{"compound": "indium monoselenide (InSe)", "system": "ultrathin sheet, bilayer, one layer rotated by 180°, Se directly above In", "method": "HSE06@PBE", "computed band-gap energy [eV]": 1.65}